DFT results

According to r2SCAN, Ta4WRu [P4/mmm] has a density of states within about 0.4 eV of the Fermi level of 0.531 states/eV per atom.

At the r2SCAN level, rhombohedral PbSc₂GeO₆ [R3, #146] (on the lattice of PbSc2SnO6) shows a lowest optical phonon at the zone centre (negative if imaginary) of 59.36 cm⁻¹.

According to r2SCAN0, tetragonal ordered Cd₀.₅Zn₀.₅SnAs₂ [I4̄, #82] (at 4.5 GPa) has a volume of 24.7 Å³/atom.

According to revTPSS, cubic Li₃PSe₄ [P4̄3m, #215] has a volume of 30.5 Å³/atom.

According to WC, tetragonal Ag₂YGaSe₄ [I4̄, #82] has a volume of 26.8 Å³/atom.

According to MACE-MPA-0 (machine-learned potential), orthorhombic BaMn₂Pb₂ [Fmmm, #69] has a volume of 28.8 Å³/atom.

At the HSE06 level, orthorhombic MgLu₂O₄ [Cmce, #64] shows an energy of formation of -3.24 eV/atom.

At the r2SCAN+rVV10 level, tetragonal VIrRh₂ [P4/mmm, #123] shows a density of states within about 0.4 eV of the Fermi level of 0.624 states/eV per atom.